{"formula": "Ta2W3", "sg": "C2/m", "xc": "PBEsol", "average of the 14 shortest interatomic distances from the Ta site [Å]": 2.953}